Simulation summary

At the PET-OMAD-S (machine-learned potential) level, InGa3Sb4 (#215) shows a bulk modulus K of 48 GPa. According to DFT (PBE), Y2SrSi2 (#99) (uniaxial strain ε = -2% along [001]) has a mean lateral strain ε_lat of 0.693 %. At the DFT (PBE) level, Sn2CuAg5 (#6) (+3% biaxial (001) strain at constant perpendicular cell length) (remark: doubtful: the k-mesh, or the interpolation on it, may be too coarse) shows a D(E) averaged from about 0.2 eV below to about 0.2 eV above E_F of 0.296 states/eV per atom. At the DFT (PBEsol) level, ZnHgS2 (#186) shows a CBM effective mass of 0.06 m0.